Cr2BiBr2I (Pmm2) by LDA (remark: doubtful: it includes the strain energy of another functional's geometry) -> formation energy from the elements -0.28 eV per atom
niobium tungsten carbide (NbWC2) (Pmm2) by MACE-MPA-0 (machine-learned potential) -> formation energy from the elements -0.17 eV per atom
W2Mo2GeSi7 (Pm) by PBE -> formation energy from the elements -0.36 eV per atom
GeSi5C5Sn (P3m1) by r2SCAN+rVV10 (remark: doubtful: it includes the strain energy of another functional's geometry) -> formation energy from the elements -0.14 eV per atom